When Mo$_6$ZnTe$_6$ (space group #5) is calculated with r²SCAN+rVV10, the plasma frequency is 1.04 eV, the rms Fermi velocity is 3.54 ×10⁵ m/s, the resistivity times mean free path is 214 ×10⁻¹⁶ Ω m², the lowest plasma frequency is 0.23 eV, the highest plasma frequency is 1.76 eV and the resistivity times mean free path along best axis is 82.6 ×10⁻¹⁶ Ω m².